Within PET-OMat-S (machine-learned potential), Zn₂MgO₃ [I4/mmm, no. 139] ([001] axis strained uniaxially by -0.75%) is found to have an elastic strain energy of 0.276 meV/atom and an applied uniaxial stress (σ > 0 for tension) of -1.131 GPa.
Within PET-MAD-S 1.6 (machine-learned potential), ordered Ti₀.₅Zr₀.₅C [I4₁/amd, no. 141] is found to have a B_0 of 216 GPa.
In₃Ag [P6̄m2, no. 187] was studied in optB88-vdW, where its calculated energy band gap equals 0.00 eV.
Within PBEsol, NaInO2 [R-3m] (+3.6% biaxial strain in the (0001) plane, other dimensions held) is found to have an elastic strain energy of 26.62 meV/atom and a direction-averaged in-plane stress σ_ip (positive for tension) of 9.267 GPa.